Computed values

Within DFT (PBEsol), Sb6MoO12 [R-3] is found to have an elastic constant C13 of 14.93 GPa, an elastic constant C33 of 114.3 GPa, an elastic constant C44 of 20.02 GPa, a Poisson's ratio (Hill average) of 0.281, a longitudinal speed of sound in a polycrystal of 3.164 km/s and a transverse speed of sound in a polycrystal of 1.746 km/s. Within DFT (PBEsol), Mn2Fe4SiGe [P4/mmm] is found to have an elastic constant C13 of 239.8 GPa, an elastic constant C33 of 283.9 GPa, an elastic constant C44 of 178.8 GPa, a largest spin moment on one atom of 2.603 μB, a Poisson's ratio (Hill average) of 0.365 and a longitudinal speed of sound in a polycrystal of 6.510 km/s. Within r2SCAN meta-GGA, rhombohedral IrYF6 [R-3] (remark: doubtful: it relaxed to a cell whose proportions differ from the given one's by over 8%) is found to have an elastic constant C13 of 23.05 GPa, an elastic constant C33 of 59.39 GPa, an elastic constant C44 of 31.96 GPa, a Poisson's ratio (Hill average) of 0.199, a longitudinal speed of sound in a polycrystal of 2.752 km/s and a transverse speed of sound in a polycrystal of 1.688 km/s. tetragonal FePd3Ni4 [I4/mmm] was studied in r2SCAN meta-GGA, where its elastic constant C13 equals 163.1 GPa, its elastic constant C33 equals 255.2 GPa, its elastic constant C44 equals 116.5 GPa, its largest spin moment on one atom equals 3.333 μB, its Poisson's ratio (Hill average) equals 0.312 and its longitudinal speed of sound in a polycrystal equals 5.519 km/s. Within HSE06 hybrid DFT, tetragonal PtAg3 [I4/mmm] (lattice fixed to that of PtZn3) is found to have an elastic constant C13 of 243.0 GPa, an elastic constant C33 of 346.6 GPa, an elastic constant C44 of 97.13 GPa and a Poisson's ratio (Hill average) of 0.400. Within DFT (PBEsol), trigonal PbMn2S6 [P-31m] (remark: not the ground state) is found to have an elastic constant C13 of 47.10 GPa, an elastic constant C33 of 56.18 GPa, an elastic constant C44 of 21.83 GPa, a largest spin moment on one atom of 2.353 μB, a Poisson's ratio (Hill average) of 0.337 and a longitudinal speed of sound in a polycrystal of 4.278 km/s. Within r2SCAN meta-GGA, Fe6IrSi [R-3m] (on the lattice of Fe6IrGa) is found to have an elastic constant C13 of 75.43 GPa, an elastic constant C33 of 307.7 GPa, an elastic constant C44 of 44.24 GPa, a largest spin moment on one atom of 3.015 μB, a Poisson's ratio (Hill average) of 0.338 and a longitudinal speed of sound in a polycrystal of 5.010 km/s. rhombohedral Cu2TeI6 [R-3] was studied in rVV10, where its elastic constant C13 equals 11.64 GPa, its elastic constant C33 equals 23.96 GPa, its elastic constant C44 equals 5.53 GPa and its Poisson's ratio (Hill average) equals 0.320. trigonal HfTaNb [P3m1] was studied in DFT (PBEsol), where its elastic constant C13 equals 110.4 GPa, its elastic constant C33 equals 249.7 GPa, its elastic constant C44 equals 53.84 GPa, its Poisson's ratio (Hill average) equals 0.362, its longitudinal speed of sound in a polycrystal equals 4.103 km/s and its transverse speed of sound in a polycrystal equals 1.908 km/s. Within DFT (PBEsol), infinite-layer SrCuO2 [P4/mmm] is found to have an elastic constant C13 of 47.31 GPa, an elastic constant C33 of 172.6 GPa, an elastic constant C44 of 53.17 GPa, a Poisson's ratio (Hill average) of 0.261, a longitudinal speed of sound in a polycrystal of 6.089 km/s and a transverse speed of sound in a polycrystal of 3.465 km/s. Within r2SCAN meta-GGA, tetragonal CaPbSeS [P4mm] is found to have an elastic constant C13 of 18.52 GPa, an elastic constant C33 of 127.5 GPa, an elastic constant C44 of 21.50 GPa, a Poisson's ratio (Hill average) of 0.253, a longitudinal speed of sound in a polycrystal of 4.188 km/s and a transverse speed of sound in a polycrystal of 2.410 km/s. Within BEEF-vdW, tetragonal HfCdMg2 [P4/mmm] (lattice fixed to that of TiCdMg2) is found to have an elastic constant C13 of 69.17 GPa, an elastic constant C33 of 97.31 GPa, an elastic constant C44 of 62.44 GPa and a Poisson's ratio (Hill average) of 0.340.